Simulation summary

monoclinic Zr2TiGeO8 [Cm, No. 8], biaxial ε∥ = -1.2%, (010) plane
functional: PBEsol
remark: doubtful
mh* (harmonic average over directions): 4.216 mₑ